Calculated properties

compound	space group	case	method	remark	surface energy [J m⁻²]
Zr6SiSb2 (10-10)	#189	film thickness 19.5 Å	hybrid DFT (HSE06)	doubtful: it includes the strain energy of another functional's geometry	1.60
BaRu2Ge2	Fddd	(100) surface, 7.9 Å film	AM05	doubtful: it includes the strain energy of another functional's geometry	1.44
La5Ir2Zn5 (100)	#12	film thickness 5.7 Å	DFT (r2SCAN)	-	0.95
BaSnF6 (barium hexafluorostannate)	#225	(001) surface plane, film thickness 4.5 Å	DFT (r2SCAN)	-	0.28
Fe2CoNi3	Cmmm	(010) surface, 10.4 Å film	DFT (PBEsol)	-	2.70
Ti4FeRh (101)	#123	film thickness 5.7 Å	hybrid DFT (HSE06)	doubtful: it includes the strain energy of another functional's geometry	2.61
LaIrAl2 (001)	#63	film thickness 3.7 Å	vdW-DF-C09	doubtful: it includes the strain energy of another functional's geometry	1.74
Ta2Nb5 (110)	#139	film thickness 6.9 Å	DFT (PBEsol)	-	2.41
Ti6C2O (001)	#136	film thickness 4.6 Å	HSEsol	doubtful: it includes the strain energy of another functional's geometry	3.47
Cd2SnGeAs4 (100)	#82	film thickness 12.0 Å	DFT (r2SCAN)	-	0.66
BaSrPdAl (11-20)	#160	film thickness 11.0 Å	DFT (PBEsol)	-	0.61
Hf2S (dihafnium sulfide)	#164	(11-20) surface plane, film thickness 6.8 Å	hybrid DFT (HSE06)	doubtful: it includes the strain energy of another functional's geometry	1.88